First-principles data

## Sr2LaO3 [P6_3/mmc]
DFT-r2SCAN results
net spin moment: 0.00 Bohr magnetons per atom

## AcAgS2 [R-3m]
r2SCAN+rVV10 results
net spin moment: 0.00 Bohr magnetons per atom

## CaAgCoF6 [C2/c]
r2SCAN+U results
remark: the magnetic order is undecided
net spin moment: 0.00 Bohr magnetons per atom

## HfTiCrMn3 [R-3m]
DFT-r2SCAN results
net spin moment: 0.55 Bohr magnetons per atom